Calculated properties

Formula; Symmetry; Functional; Average volume per atom [Å^3/atom]
Cr1 Cu3; I4/mmm, No. 139; PBEsol; 12